amorphous NbN with one added Be atom, relaxation started from the biggest holes in the network, averaged over sites by DFT-r2SCAN (remark: a learned potential made the glass) -> Be magnetic moment at the energy minimum 0 μ_B, d<sub>NN</sub> of Be at its relaxed site 1.68 Å